{"formula": "rhombohedral Sn₂Pb₃Se₂Te₃", "sg": "R3m", "case": "-0.8% [11̄00] uniaxial strain", "xc": "DFT (LDA)", "strain energy [meV atom⁻¹]": 0.331, "σ (uniaxial, tension positive) [GPa]": -0.508}
{"formula": "hexagonal HgScAu₂Si₂", "sg": "P6̄m2", "case": "(0001) plane strained biaxially by +3%", "xc": "PET-OMAD-S (machine-learned potential)", "strain energy [meV atom⁻¹]": 17.46, "average in-plane stress (tensile positive) [GPa]": 4.387}
{"formula": "ZnIn2Se4", "sg": "P-42m", "case": "-2% biaxial strain in the (001) plane", "xc": "vdW-DF3-opt1", "strain energy [meV atom⁻¹]": 3.859, "average in-plane stress (tensile positive) [GPa]": -1.107}
{"formula": "fergusonite LaNbO₄", "sg": "C2/c", "case": "+1.6% [001] uniaxial strain", "xc": "DFT-PBEsol", "strain energy [meV atom⁻¹]": 1.409, "σ (uniaxial, tension positive) [GPa]": 2.003}
{"formula": "orthorhombic BaCu₂HfS₄", "sg": "I222", "case": "+2.4% [100] uniaxial strain", "xc": "AM05", "strain energy [meV atom⁻¹]": 2.695, "σ (uniaxial, tension positive) [GPa]": 1.589}
{"formula": "orthorhombic Mg₂GaPN₄", "sg": "Pmn2₁", "case": "(001) plane strained biaxially by -0.8%", "xc": "DFT-r2SCAN", "strain energy [meV atom⁻¹]": 1.646, "average in-plane stress (tensile positive) [GPa]": -3.043}
{"formula": "arsenopyrite-type FeAsTe", "case": "-1% [010] uniaxial strain", "xc": "N12", "strain energy [meV atom⁻¹]": 1.755, "σ (uniaxial, tension positive) [GPa]": -3.136}
{"formula": "rhombohedral Ga₃AlAs₂Sb₂", "sg": "R3m", "case": "-2% [11̄00] uniaxial strain", "xc": "DFT (LDA)", "strain energy [meV atom⁻¹]": 2.591, "σ (uniaxial, tension positive) [GPa]": -1.768}
{"formula": "tetragonal Ba₄PBiO", "sg": "I4mm", "case": "under +0.75% shear between [100] and [001]", "xc": "DFT-r2SCAN", "strain energy [meV atom⁻¹]": 0.101, "tangential stress [GPa]": 0.123}
{"formula": "tetragonal Nb₃Te₂", "sg": "I4/mmm", "case": "(001) plane strained biaxially by +2%", "xc": "rev-vdW-DF2", "remark": "doubtful", "strain energy [meV atom⁻¹]": 14.04}
{"formula": "rhombohedral Mg₂HgZn₂Se₅", "sg": "R3m", "case": "+3% [112̄0] uniaxial strain", "xc": "PET-OMat-S+D3(BJ) (machine-learned potential)", "strain energy [meV atom⁻¹]": 3.353, "σ (uniaxial, tension positive) [GPa]": 1.407}
{"formula": "Cu2CdGeSe3Te", "sg": "Cm", "case": "+1% uniaxial strain along [010], other dimensions held", "xc": "vdW-DF3-opt2", "strain energy [meV atom⁻¹]": 0.434, "σ (uniaxial, tension positive) [GPa]": 0.902}
{"formula": "orthorhombic TaNb₄Mo", "sg": "Cmmm", "case": "+2% axial strain along [100] at fixed cross-section", "xc": "PET-OMAD-S (machine-learned potential)", "strain energy [meV atom⁻¹]": 4.805, "σ (uniaxial, tension positive) [GPa]": 4.438}
{"formula": "monoclinic Sr₂CaPbTe₄", "sg": "P2/m", "case": "+1.5% [001] uniaxial strain", "xc": "BEEF-vdW", "strain energy [meV atom⁻¹]": 1.095, "σ (uniaxial, tension positive) [GPa]": 0.649}
{"formula": "rhombohedral Ga₃Al₂P₂Sb₃", "sg": "R3m", "case": "under +4.5% shear between [112̄0] and [11̄00]", "xc": "PET-OMat-S (machine-learned potential)", "strain energy [meV atom⁻¹]": 5.625, "tangential stress [GPa]": 1.545}
{"formula": "4H-SiC", "case": "+2.4% axial strain along [112̄0] at fixed cross-section", "xc": "DFT-r2SCAN", "strain energy [meV atom⁻¹]": 9.273, "σ (uniaxial, tension positive) [GPa]": 11.84}
{"formula": "tetragonal BeZn₃Te₄", "sg": "I4̄2m", "case": "(001) plane strained biaxially by +1%", "xc": "DFT-r2SCAN", "strain energy [meV atom⁻¹]": 1.278, "average in-plane stress (tensile positive) [GPa]": 0.748}
{"formula": "wolframite-type GaTaO₄", "case": "+1% axial strain along [100] at fixed cross-section", "xc": "DFT-r2SCAN", "strain energy [meV atom⁻¹]": 1.097, "σ (uniaxial, tension positive) [GPa]": 3.299}
{"formula": "HPbSeCl", "sg": "C2/m", "case": "+3% biaxial strain in the (001) plane", "xc": "r2SCAN+rVV10", "strain energy [meV atom⁻¹]": 2.565, "average in-plane stress (tensile positive) [GPa]": 0.592}
{"formula": "tetragonal SrMgAgSn₂", "sg": "I4̄m2", "case": "-3% [001] uniaxial strain", "xc": "r2SCAN+D3(BJ)+SOC", "remark": "doubtful", "strain energy [meV atom⁻¹]": 6.324}
{"formula": "cubic CuZn₃Te₄", "sg": "P4̄3m", "case": "(110) plane strained biaxially by +2%", "xc": "DFT-HSE06", "strain energy [meV atom⁻¹]": 4.178, "average in-plane stress (tensile positive) [GPa]": 1.062}
{"formula": "tetragonal Si₃GeSn₂", "sg": "I4̄m2", "case": "(001) plane strained biaxially by +2%", "xc": "PET-OMAD-S (machine-learned potential)", "strain energy [meV atom⁻¹]": 5.464, "average in-plane stress (tensile positive) [GPa]": 1.713}
{"formula": "Mg3ZnO4", "sg": "P4/nmm", "case": "-2.25% biaxial strain in the (001) plane, other dimensions held", "xc": "PET-OMAD-S (machine-learned potential)", "strain energy [meV atom⁻¹]": 12.93, "average in-plane stress (tensile positive) [GPa]": -10.26}
{"formula": "cubic AlN", "sg": "F4̄3m", "case": "+1.5% [001] uniaxial strain", "xc": "DFT-PBEsol", "strain energy [meV atom⁻¹]": 1.313, "σ (uniaxial, tension positive) [GPa]": 2.786}